Calculated properties

Q: What does DFT (LDA) give for the P21/c monoclinic phase of Hf0.5Zr0.5O2 with Ni dopants at 9.38% of cation sites and charge-neutralizing O vacancies at 4.69% of sites (stress-free, one quasi-random Zr15Hf14Ni3O61 cell) (remark: not checked against measurements)?
A: The ΔE relative to the polar Pca2_1 phase is -31.4 meV per formula unit.